reaction Ir(C2H4)2(Cp)* + H* → Ir(C2H4)2* + CpH* on Ir(211) by optB88-vdW//rev-vdW-DF2 (remark: the same calculation in rev-vdW-DF2 missed its lab check; an adsorbate's ring lies on the surface, and has nearly left its metal; a lower path, on which other bonds change too, may exist; the path's real top is probably higher; only an estimate, as no saddle converged) → reaction barrier referenced to the separately adsorbed reactants 1.72 eV
reaction Rh(C2H4)2(Cp)* + O* → Rh(cyclo[CCHCHCHCH])(C2H4)2* + OH* on Rh(100) by r2SCAN+rVV10//rev-vdW-DF2 (remark: the same calculation in rev-vdW-DF2 missed its lab check; an adsorbate's ring lies on the surface, and has nearly left its metal) → reaction barrier referenced to the separately adsorbed reactants 1.18 eV
reaction Ru(cymene)(chd)* + O* → Ru(cyclo[CH2CHCHCHCHCH])(cymene)* + OH* on Ru(0001) precovered with 5.0 O per nm², 1.59 nm² cell, chd: 1,3-cyclohexadiene, cymene: p-cymene by RPBE//rev-vdW-DF2 → reaction barrier referenced to the separately adsorbed reactants 1.07 eV
the reaction MoO2(acac)2* + H* → MoO2(acac)* + Hacac* on Mo(321) precovered with 7.8 H per nm², 1.67 nm² cell, Hacac: acetylacetone (enol), acac: acetylacetonate by rev-vdW-DF2 (remark: this method missed its lab check on clean surfaces' barriers; the barrier may be far too high, as the path may not begin at the reactant's lowest pose; DFT didn't follow the whole path) → reaction barrier referenced to the separately adsorbed reactants 1.71 eV